Computed values

formula & symmetry & system & theory & remark & result \\
\hline
CsTlK₂S₂ & Pmn2₁, orthorhombic & - & HSE06 hybrid DFT & doubtful: it includes the strain energy of another functional's geometry & formation energy -0.92 eV/atom \\
Ti3Ni3GeSi2 & - & (10-10) film, about 10 Å thick (on the ordered crystal's own axes), with Pb for the outermost Si & GGA-PBEsol & - & vacuum work function 3.88 eV \\
Ba₂AuTe₂F₂ & P4̄m2, tetragonal & v_F⁰ (site 2 of 2), periodic cell with 28 atoms & mBEEF & - & electronic density of states near the Fermi level (within about 0.4 eV) 0.408 states/eV per atom \\
Pt₃PdSe₈ & R3̄m, rhombohedral & - & TM & - & electronic density of states near the Fermi level (within about 0.4 eV) 0.161 states/eV per atom \\
Sb4SSeTe4 & R3m & - & HISS & - & computed largest gap near E_F 0.266 eV; computed HOMO-LUMO energy gap ΔE_HL 0.266 eV \\
Ti₃TaCu₂ & P4/mmm, tetragonal & - & HSE06 hybrid DFT & - & computed E_g 0.00 eV \\
CaMnF₆ & Fm3̄m, cubic & (001) surface plane, d_slab = 4.0 Å & PBEsol+U & - & ionisation energy 7.84 eV \\
SnGe₄S₂Te₃ & Cm, monoclinic & Se_S (3-fold site), substituted fraction x = 1/6 & LAK & doubtful: the cells may differ in a second way, such as a distortion that only some of them made, so their differences needn't come from the stated change & computed largest gap near E_F 0.649 eV; computed HOMO-LUMO energy gap ΔE_HL 0.649 eV \\
Hf6RuAl2 & P-62m & - & MS-PBEl & - & electronic density of states near the Fermi level (within about 0.4 eV) 0.937 states/eV per atom \\
Y2Pd6B & R-3m & (0001) surface, 9.3 Å film & r2SCAN meta-GGA & - & surface energy σ 1.36 J/m² \\
LaAuZn₂Si & Imm2, orthorhombic & - & WC & - & electronic density of states near the Fermi level (within about 0.2 eV) 0.361 states/eV per atom \\
PtAgBi₂O₆ & R3, rhombohedral & Nᵢ⁰, 30-atom cell, μ_i = μ_i(pure element) & r2SCAN meta-GGA & - & ΔE_f 2.36 eV \\
YB4 & P4/mbm & (101) surface, 6.9 Å film & TM & doubtful: it includes the strain energy of another functional's geometry & surface energy σ 2.60 J/m² \\
TiCuB & Cmcm, orthorhombic & (001) surface plane, d_slab = 7.5 Å & DFT-LDA & - & electronic density of states near the Fermi level (within about 0.2 eV) 0.543 states/eV per atom \\
La2Pd6B & R-3m & P substituting for B, 1 in 4 & WC & - & electronic density of states near the Fermi level (within about 0.4 eV) 0.335 states/eV per atom \\
ZrAuGa & - & (110) film, about 13 Å thick & DFT-LDA & - & vacuum work function 3.77 eV \\